Computed values

Calculations on a slab cut parallel to the (100) plane of Fe₂Pt₂Ni₅ (slab thickness of about 12 Å, indexed in the ordered cell, Ni atoms nearest the surface replaced with Co) with DFT (LDA) yield a mean density of states in a window of roughly ±0.2 eV centred on EF of 1.106 states/eV per atom, a spin polarization near the Fermi level of -63.26 % and a highest spin moment of any atom of 2.677 μB.
With DFT (LDA), we obtain for a neutral Si vacancy (next to 2 C) in GeSiC [Cm] (36-atom cell, from the pure elements) (remark: doubtful: it includes the strain energy of another functional's geometry) a defect formation energy of 2.61 eV.